DFT results

| Compound | Symmetry | Functional | Remark | Formation energy [eV/atom] |
|---|---|---|---|---|
| ZnInAsSe | #160 | MACE-MPA-0 (machine-learned potential) | - | -0.46 |
| FeAu2Sb | I4/mmm | TM | not the ground state; doubtful: it includes the strain energy of another functional's geometry | 0.19 |
| Ti3GaC | #63 | DFT-LDA | doubtful: it includes the strain energy of another functional's geometry | -0.74 |
| NiCu | #221 | PET-OMat-S (machine-learned potential) | - | 0.08 |
| ordered HfS1.5Te0.5 | #156 | r2SCAN+rVV10 | - | -1.63 |
| CsNaNb2O6 | Pm | DFT-LDA | doubtful: it includes the strain energy of another functional's geometry | -2.79 |
| In6N2PAs3 | P3m1 | r²SCAN | - | -0.09 |
| magnesium gallate (MgGa2O4) | #63 | r2SCAN+rVV10 | - | -2.34 |
| Ta2NbMoP4 | #156 | HSE | - | -1.01 |
| YCuMnGe2 | I-4m2 | DFT-LDA | - | -0.46 |
| TaNiCuAl | F-43m | r²SCAN | - | -0.29 |
| Ga2SbSe | P4/mmm | r²SCAN | - | -0.20 |
| Ta2Cu | P21/m | HSE | - | 0.11 |
| TiPtGe | #186 | GGA-PBEsol | - | -0.82 |
| Rb2LiIrI4Br2 | #12 | r²SCAN | - | -1.26 |
| CuGaSeS | #24 | HSE | - | -0.68 |